ClCs2I3Pb (space group Immm, No. 71) by PBEsol => hole mass (harmonic mean over directions) 0.271 m_e